Calculated properties

MoO2F(ads) → MoO2(ads) + F(ads) on the Mo(321) surface; r2SCAN+rVV10//rev-vdW-DF2 (remark: this method puts whole depositions too far uphill); Δ_rE for separately adsorbed species: -1.10 eV
NHNH(ads) → NHN(ads) + H(ads) on the Ru(0001) surface; optB88-vdW//rev-vdW-DF2 (remark: not checked against measurements); Δ_rE for separately adsorbed species: -0.13 eV